With HSE, we obtain for CuSbS [Pmn2_1, orthorhombic] a D(E) averaged from about 0.2 eV below to about 0.2 eV above EF of 0.264 states/eV per atom.